First-principles data

formula; system; method; remark; distance between Ba and the closest atom [Å]
Ba_i in amorphous La2O3; q = +2, average of the lowest-energy sites of the cells; r²SCAN; "this method missed its lab check; a learned potential made the glass"; 2.51